DFT results

Task: estimate the DFT (r2SCAN) result for Al6B19O30N5 (space group Cm).
Answer: strongest IR peak position (770–1250 cm⁻¹) 921 cm-1, fraction of the full-spectrum IR intensity in the strongest line between 770 and 1250 cm⁻¹ 7 %, maximum IR mode intensity (770–1250 cm⁻¹) 3998 km/mol per formula unit and ΣI_IR/V (770–1250 cm⁻¹) 104.13 km/mol per Å³

Q: What does r2SCAN+rVV10 give for P2TeO7 (space group P2_1/c, #14)?
A: The strongest IR peak position (770–1250 cm⁻¹) is 958 cm-1, the fraction of the full-spectrum IR intensity in the strongest line between 770 and 1250 cm⁻¹ is 22 %, the maximum IR mode intensity (770–1250 cm⁻¹) is 2346 km/mol per formula unit and the ΣI_IR/V (770–1250 cm⁻¹) is 61.58 km/mol per Å³.